Simulation summary

LAK run on Zr3Nb3Ir2 [Pmm2], using the Ti3Nb3Ir2 cell parameters finished: mean density of states in a window of roughly ±0.2 eV centred on E_F = 0.694 states/eV per atom
LDA run on Ga2Te3 [R-3m] finished: mean density of states in a window of roughly ±0.2 eV centred on E_F = 0.431 states/eV per atom
TPSS run on AlB2-type HfB2 [P6/mmm], +1.5% uniaxial strain along [11-20] finished: mean density of states in a window of roughly ±0.2 eV centred on E_F = 0.096 states/eV per atom, ΔE vs. the undeformed cell = 3.843 meV/atom, uniaxial stress σ (positive in tension) = 8.381 GPa
HSE06 run on La2PdCuGe2 [P-6m2] finished: volume per atom = 22.8 Å³ per atom